DFT results

Q: What does DFT (LDA) give for cubic Cu3AgN (Pm-3m) (remark: doubtful: it includes the strain energy of another functional's geometry)?
A: The formation energy per atom is 0.13 eV/atom.

Q: What does RPBE+D3 give for Hg2ZnTe3 (C2) (+2% biaxial strain in the (001) plane)?
A: The volume per atom is 31.0 Å3/atom.

Q: What does DFT-PBE give for hexagonal Tl3I2Br (P-6m2)?
A: The unit-cell edge length a is 4.802 Å, the cell parameter along the c axis is 12.88 Å, the D_calc is 6.115 g/cm3 and the average nearest-neighbor distance is 3.481 Å.

Task: estimate the PBE+D3(BJ) result for rhombohedral BiSbSe3 (R3m).
Answer: lowest optical phonon frequency at Γ (imaginary shown as negative) 48.04 cm⁻¹